Simulation summary

At the HSE06 hybrid DFT level, TiRuAu2 (P4/mmm) shows a cell volume per atom of 15.5 A^3/atom.
At the BEEF-vdW level, WSn₃S₅Se₃ (Pm) (remark: doubtful: it relaxed to a cell whose proportions differ from the given one's by over 8%) shows a formation energy per atom of -0.37 eV/atom.
At the sX-LDA level, In4BiSb3 (I4mm) (at 1.5 GPa) shows a calculated bandgap energy of 0.00 eV.
According to r2SCAN meta-GGA, w-BN (P63mc) (+2.25% shear strain between [1-100] and [11-20]) has a strain energy of 3.920 meV per atom and a shear stress of 9.467 GPa.
According to GW (G₀W₀@r2SCAN), ScAgTe₂ (R3m) has a calculated bandgap energy of 1.25 eV.
At the HSE06 hybrid DFT level, V₂CGe MAX phase (pressurized to 6 GPa) shows a calculated bandgap energy of 0.00 eV. As measured, V2CGe (MAX phase, P63/mmc) at ambient pressure has a band gap of 0 eV (a metal, no gap).
According to r2SCAN+SOC, Ge₁₃C (I-4m2) has a calculated bandgap energy of 0.00 eV.
According to HSE06 hybrid DFT, Ga₂AlP₂Bi (Imm2) (remark: doubtful) has a calculated bandgap energy of 0.76 eV.
At the PBE0 level, Cu2CdGeTe4 (I-42m) shows a calculated direct gap Eg,dir of 1.268 eV.
At the r2SCAN+SOC level, WFe2ScN (P4/mmm) shows a mean density of states in a window of roughly ±0.4 eV centred on EF of 0.527 states/eV per atom, a maximum site-projected spin moment of 2.426 μ_B and a largest single-atom μ_orb (magnitude) of 0.078 μ_B.
At the SevenNet-l3i5 (machine-learned potential) level, ordered In₀.₇₅Al₀.₂₅P₀.₇₅Sb₀.₂₅ (Cm) (remark: without LO-TO splitting) shows an ω_max(Γ) of 387 cm-1.
At the r2SCAN meta-GGA level, InBPSb (R3m) ([0001] axis strained uniaxially by -1.5%) shows a mean ε_trans of 0.297 %.